Computed values

At the HSE06 level, an erbium-on-hafnium substitution in ferroelectric orthorhombic hafnia shows a distance from the Er atom to its nearest neighbour, O (charge +1) of 2.11 Å, a displacement of the Er atom from the lattice site (charge +1) of 0.25 Å, a distance from the Er atom to its nearest neighbour, O (charge -1) of 2.15 Å and a displacement of the Er atom from the lattice site (charge -1) of 0.04 Å.

At the ωB97M-V//PBE0-D3(BJ) level, the gas-phase reaction Te(iBu)2 → TeH(iBu) + Me2C=CH2 (remark: not checked against measurements) shows a reaction enthalpy at 298 K of 78.3 kJ/mol, a Gibbs energy of reaction at 298 K and 1 bar of 23 kJ/mol, a Gibbs energy of reaction at 500 K and 1 bar of -17 kJ/mol and a Gibbs energy of reaction at 700 K and 1 bar of -57 kJ/mol.

At the dielectric-dependent range-separated hybrid r2SCAN level, Sn substitutional at the S site of freestanding single-layer 2H-MoS$_2$ (remark: such values missed their lab check) shows a transition level above valence band (+2/+1) of -0.19 eV, a transition level below conduction band (+2/+1) of 2.95 eV, a transition level relative to the vacuum level (+2/+1) of -6.85 eV, a transition level above valence band (+1/0) of 0.68 eV, a transition level below conduction band (+1/0) of 2.07 eV and a transition level relative to the vacuum level (+1/0) of -5.98 eV.

According to harmonic transition-state theory on RPBE//rev-vdW-DF2, CH$_2$NH(ads) → CH$_2$N(ads) + H(ads) on Si-terminated IrSi(011) (axes b < a < c) has a log10 of the forward rate constant in s⁻¹ (200 °C) of 5.9, a log10 of the forward rate constant in s⁻¹ (300 °C) of 7.4, a log10 of the forward rate constant in s⁻¹ (400 °C) of 8.5, a log10 of the backward rate constant in s⁻¹ (300 °C, per site at unit coverages) of 6.7 and a log10 of the reaction probability per collision from the gas (300 °C) of -2.9.

At the HSE06 level, a sodium-on-titanium substitution in tausonite (STO) shows a distance from the Na atom to its nearest neighbour, O (charge 0) of 2.01 Å, a displacement of the Na atom from the lattice site (charge 0) of 0.22 Å, a distance from the Na atom to its nearest neighbour, O (charge -3) of 2.13 Å and a displacement of the Na atom from the lattice site (charge -3) of 0.00 Å.

At the HISS level, O interstitial in amorphous InGaZnO$_4$ (cooling rate 3 K/ps) (at a site where it rests at charge 0 as a peroxide ion, with O bonded to Zn at 2.08 Å, Ga at 2.20 Å, Zn at 2.21 Å, and O bonded to Ga at 1.93 Å, In at 2.20 Å) (remark: a learned potential made the glass; not checked against measurements, and a related check on crystals missed; one site in one model) shows a transition level below conduction band (0/-2) of 1.06 eV and a transition level above valence band (0/-2) of 2.33 eV.

At the ωB97M-V//ωB97X-D3(BJ) level, the ionizing electron–InCl$_2$(OH$_2$) collision in the gas phase that yields the InCl$_2$ cation, a neutral H$_2$O fragment and 2 free electrons (remark: not checked against measurements) shows a thermochemical threshold energy at 0 K of 8.73 eV.

At the r2SCAN level, Mg on Ti's site next to interstitial H in anatase TiO2 (I41/amd) (charge -1) (remark: such values missed their lab check) shows an initial-state O 1s binding-energy shift from the perfect crystal (one atom 1.1 Å from the defect's centre) of 0.32 eV, an initial-state O 1s binding-energy shift from the perfect crystal (one atom 2.0 Å from the defect's centre) of -0.43 eV, an initial-state O 1s binding-energy shift from the perfect crystal (mean over 2 atoms 2.2 Å from the defect's centre) of -0.36 eV, an initial-state O 1s binding-energy shift from the perfect crystal (mean over 2 atoms 2.9 Å from the defect's centre) of -0.09 eV, an initial-state O 1s binding-energy shift from the perfect crystal (one atom 3.0 Å from the defect's centre) of -0.44 eV and an initial-state O 1s binding-energy shift from the perfect crystal (one atom 3.2 Å from the defect's centre) of -0.05 eV.

According to r2SCAN+rVV10, the reaction O-H* + MoCl5 → O-MoCl4* + HCl at a full inhibitor layer of acetylacetone (enol) (bound by Hacac + OH* → C5H7O2* + H2O; 3.0 per nm²), less one molecule per cell, on hydroxylated monoclinic ZrO2(-111), with 4.5 bridging OH per nm² (1.33 nm² cell) (remark: not checked against measurements; from a constrained structure, not a true saddle; the reference layer relaxed to a lower form; the top may be a constrained point on the way into the layer) has a transition-state energy (relative to the separated reactants) of -0.27 eV and a shift of the transition-state energy by the inhibitor (inhibited less uninhibited surface, each at its best site) of 1.82 eV.

According to r2SCAN + T-matrix and Boltzmann transport, a boron-on-silicon substitution in zinc-blende Ge$_{0.5}$Si$_{0.5}$ (ordered model, charge -1, no free-carrier scattering, 1e20 defects/cm³, 300 K, relaxation-time approximation) (remark: this method missed its lab check on dopants that give free carriers; the real, disordered material conducts heat much less well) has a phonon frequency (below which 50% of the heat is carried) of 1.9 THz and a phonon mean free path (below which 50% of the heat is carried) of 1000 nm.

According to ωB97M-V/SMD//B3LYP-D4, the reaction Si(OH)$_3$-SiH$_3$ + HF (Si-Si cleavage, aqueous, Si cluster model) (6 further explicit waters, etchant at 1 mol/L, an alternative to the lowest path found, associative path) (remark: this method missed its lab check) has a Gibbs energy barrier at 25 °C (largest rise from the reactants or any minimum reached first) of 72.0 kJ/mol.

At the LAK + Landauer transport level, the asymmetric (-9 3 4)/(-5 -1 20) grain boundary with a misorientation of 60° in C11b MoSi$_2$ (remark: the same calculation in r2SCAN missed its lab check on pure metals' clean boundaries; a lower structure may exist; sensitive to the cell, as the crystal has few channels; a form of nearly equal energy has another resistance; may not be converged) shows a specific resistance of 26.2 fΩ m², a mean electron reflection probability (incident from the (-9 3 4) grain) of 73.0 %, a mean electron reflection probability (incident from the (-5 -1 20) grain) of 76.4 % and a Landauer conductance per area of 0.02853 ×10¹⁵ S/m².

At the LDA level, rs-AlN with 25 cation% Ca and 12.5 cation% Ta (stress-free, one quasi-random Al30Ca12Ta6N48 cell) (remark: not checked against measurements) shows a lattice constant a of 4.328 Å.

According to RPBE//r2SCAN+rVV10, the etch step *WO + *F → WOF(g) (the W is an adatom, and takes F from the terrace) on W(110) with 3.5×10¹⁴ F/cm² on its terrace (1.13 nm² cell) (remark: not checked against measurements) has a reaction energy (to the adsorbed products, before desorption) of -0.91 eV.

At the RPBE//rev-vdW-DF2 level, *Rh(CO) → *Rh + *CO on Rh(111) shows an activation barrier from the adsorbed reactant of 0.42 eV.

At the B3LYP-D4/C-PCM level, the wet-etch step in which aqueous HF$_2$⁻ breaks the Si-H bond of SiGe (modeled as the cluster Si(GeH$_3$)(SiH$_3$)(OH)-H) (3 further explicit waters, etchant at 1 mol/L, associative path) (remark: this method missed its lab check) shows a Gibbs energy rise at 25 °C (between the two points that set ωB97M-V's barrier) of 69.5 kJ/mol.